Computed values

WTi3C4 in I4/mmm
functional: r2SCAN meta-GGA
cell length a: 4.318 Å
lattice constant c: 8.670 Å
crystal density: 7.715 g cm⁻³
avg. NN distance rNN: 2.158 Å
closest atom–atom distance: 2.156 Å

BaPtPdAl2 in Cmme, orthorhombic, (110) surface plane, d_slab = 8.9 Å
functional: MACE-MPA-0 (machine-learned potential)
surface energy γ: 0.77 J m-2

KRhTe2 in P-3m1, (10-10) surface, 17.7 Å film
functional: DFT-LDA
remark: doubtful: it includes the strain energy of another functional's geometry
surface energy γ: 0.53 J m-2

Y6Sb5Se in C2/m, (010) surface, 6.4 Å film
functional: HSE03
work function: 3.87 eV

antiperovskite Ca3SnO in Pm-3m, Ge substituting for Sn, 1 in 8
functional: DFT (PBEsol)
energy of substitution: 0.40 eV

Mn2AlGaGe2 in Imma, orthorhombic
functional: PBEsol+SOC
density of electronic states g(E) within roughly 0.4 eV on either side of the Fermi level: 0.539 states/eV per atom
maximum local spin moment: 2.161 μB
largest magnitude of the atomic orbital moment μL: 0.024 μB

Ti4SnC2Se in P-6m2
functional: r2SCAN meta-GGA
density of electronic states g(E) within roughly 0.4 eV on either side of the Fermi level: 0.418 states/eV per atom

LaPd2SbP in P4/nmm, tetragonal
functional: r²SCAN+SOC
formation enthalpy: -1.04 eV atom⁻¹

BaMg3 in P63/mmc, (0001) surface, 8.0 Å film
functional: r2SCAN meta-GGA
avg. NN distance rNN: 3.274 Å
vertical distance between the film's topmost and bottommost nuclei: 6.110 Å
closest atom–atom distance: 3.160 Å

InGaN2 in Pc, neutral Ga vacancy (site 1 of 2), 32-atom cell
functional: MS0
total magnetic moment per cell: 3.001 μB
maximum local spin moment: 0.498 μB

CdSnSCl2 in Cmcm, orthorhombic, free-standing 2D crystal, 1 ML
functional: r2SCAN meta-GGA
calculated band gap: 3.42 eV
measured: bulk CdSnSCl2 (orthorhombic): band gap = 2.87 eV

Ti3MnFe2 in P4/mmm, tetragonal, Mn_Fe× center, 24-atom simulation cell
functional: r2SCAN meta-GGA
remark: doubtful: a reported test of magnetic order or of stability may not show what is said of it
total magnetic moment per cell: 3.552 μB